[r2SCAN] Hf5In3(110) slab in No. 123, film 8.7 angstroms in thickness: mean distance to the nearest neighbour = 3.034 Å, distance between the film's outermost nuclei = 6.838 Å, shortest distance between two atoms = 2.995 Å
[HSE06] orthorhombic BaCu2S2: calculated band gap = 2.12 eV; vs experiment: band gap = 2.3 eV (α)